{"compound": "Si5O(PO4)6 (silicon oxide phosphate)", "space_group": "R-3", "system": "Al_Si defect, multiplicity 6, Wyckoff letter c, fractional position 0, 0, 0.43", "method": "DD-RSH-CAM", "remark": "further charges may be stable", "acceptor ionization energy (0/−) [eV]": 2.64, "trap depth E_c − E_t (0/−) [eV]": 8.27}